Computed values

At the DFT-HSE06 level, Au2MgGeS3Se (Cm, no. 8) shows a cell volume per atom of 23 Å^3/atom.
At the r²SCAN+rVV10 level, Sr4Mn3ReSi4 (I-42m, no. 121) shows a D(E) averaged from about 0.4 eV below to about 0.4 eV above EF of 0.485 states/eV per atom, a spin polarization near the Fermi level of 1.77 % and a maximum local spin moment of 3.811 Bohr magnetons.
According to DFT-PBEsol, Li6TaNb4VCo6Al6 (P1) (remark: doubtful: the gap is so narrow that the bands may be crossed or inverted) has a calculated band gap Eg of 0.0 eV.
According to DFT-PBEsol, TiNb2Mo3 (P4/mmm, no. 123) has an incompressibility of 214 GPa.
At the EAM (force field) level, Fe5CoPt4 (Pmmm, no. 47) shows a modulus of rigidity (Hill average) of 48.75 GPa, an isotropic Young's modulus in the Voigt–Reuss–Hill (VRH) scheme of 134.9 GPa, a Poisson's ratio (Hill) of 0.384, a polycrystalline longitudinal sound velocity of 4.169 km/s, a transverse acoustic velocity vT in polycrystalline form of 1.812 km/s and a Debye temperature ΘD from the average sound velocity of 262.5 K.
According to DFT-r2SCAN, Mg2Zn6SeS3Te4 (Fmm2) has a cell volume per atom of 25 Å^3/atom.
According to HLE16, Fe2Si3Ge5As3P5 (P1, no. 1) has an optical transition energy (median) of 3.235 eV.
According to DFT-r2SCAN, MnFe4Pt4Ni (P4mm, no. 99) (remark: not the ground state) has a length of lattice vector a of 2.734 angstrom and a length of lattice vector c of 18.19 angstrom.
At the MACE-MPA-0+D3(BJ) (machine-learned potential) level, Te-site Cl (site 3 of 3) in monoclinic GaTe (C2/m, no. 12) (1 in 18) shows a substitutional energy of -0.6 eV.
According to r²SCAN+rVV10, Tl-site Zn in NaSr2TlCl6 (R3, no. 146) (1 in 4) has a total magnetization of the cell of 1 Bohr magnetons and a maximum local spin moment of 0.408 Bohr magnetons.
At the DFT-r2SCAN level, HfZrCu2Sn4 (P4mm, no. 99) shows a length of lattice vector a of 4.159 angstrom and a length of lattice vector c of 9.198 angstrom.
According to DFT-r2SCAN, the (001) face of tetragonal PdF2 (3.5 Å film) has a surface energy per unit area of 0.6 J m⁻².